First-principles data

## zirconium silicide (ZrSi2) in No. 63, Os in solid solution, Δμi ≤ 0 and vacancy E_f ≥ 0 as the only bounds on the rich limits, no limits from other compounds
RPBE on r²SCAN geometries results
remark: the same calculation in r2SCAN missed its lab check; this route is in doubt
equilibrium Ea for Zr-vacancy-assisted diffusion from the ground-state site, Zr-rich: 9.48 eV
equilibrium activation energy for diffusion by the Zr vacancy mechanism, relative to its most stable site (Si-rich limit): 6.15 eV

## zirconium boride (ZrB2) in No. 191, Pt in solid solution, Δμi ≤ 0 and vacancy E_f ≥ 0 as the only bounds on the rich limits, no limits from other compounds
RPBE on r²SCAN geometries results
remark: the same calculation in r2SCAN missed its lab check; may not be converged with the cell's size; this route is in doubt
equilibrium Ea for Zr-vacancy-assisted diffusion from the ground-state site, Zr-rich: 12.13 eV
equilibrium activation energy for diffusion by the Zr vacancy mechanism, relative to its most stable site (B-rich limit): 5.94 eV